Fe₄CoNi₃ (P4mm), +3% biaxial strain in the (100) plane, other dimensions held
functional: PBEsol
nearest-neighbor distance averaged over all atoms: 2.437 Å
shortest Co–neighbor distance in the first coordination shell: 2.437 Å
longest Co–X distance (X = first-shell neighbor): 2.573 Å

Au₂InGa₄ (C2/m)
functional: PBEsol
formation enthalpy: -0.08 eV per atom

SnCd₅Se₃TeS₂ (Cm), +4.5% shear strain between [010] and [100]
functional: PBEsol
density of states within about 0.4 eV of the Fermi energy: 0.109 states/eV per atom
E(ε) − E(0): 5.085 meV per atom
shear stress component: 1.565 GPa

Ni₂Au (P3̄m1)
functional: r2SCAN
aggregate compressional wave velocity VP: 4.391 km s⁻¹
S-wave velocity of the polycrystalline material: 2.051 km s⁻¹
Debye temperature from elastic wave velocities: 290.5 K

VMo2TaSe8 (P3m1)
functional: rev-vdW-DF2
magnetic moment: 0.07 μ_B/atom

MgPt₄Zn₃ (I4/mmm), -1.2% biaxial strain in the (100) plane
functional: r2SCAN
average volume per atom: 14.3 Å³/atom

CaOsCoC₂ (I4̄m2)
functional: PBEsol
lowest q = 0 optical phonon frequency ν_opt (minus sign if imaginary): 91.00 1/cm

LaInGa (P6₃/mmc), on the lattice of LaHgGa
functional: PBEsol
nearest-neighbor distance averaged over all atoms: 2.906 Å
mean distance between the indium site and the 3 closest atoms: 2.699 Å

NaSbO3 (Cmcm), +2% uniaxial strain along [010]
functional: r2SCAN
unit-cell parameter a: 7.620 Å
cell parameter along the b axis: 7.871 Å
c-axis lattice parameter: 7.694 Å
mass density: 5.549 g/cm3
nearest-neighbor distance averaged over all atoms: 2.061 Å
shortest Sb–neighbor distance in the first coordination shell: 1.971 Å
measured: unstrained NaSbO3 (brizziite, R-3): density 4.95 g/cm³ (calculated from X-ray cell)

SrCaY4O8 (Amm2), -1.2% biaxial strain in the (001) plane
functional: PET-OMAD-S (machine-learned potential)
average volume per atom: 14.0 Å³/atom

Co2Pd2GeSi (P4mm)
functional: PBEsol
formation enthalpy: -0.16 eV per atom

MgSnSe2 (C2/m)
functional: HSE06
calculated VBM–CBM gap: 0.57 eV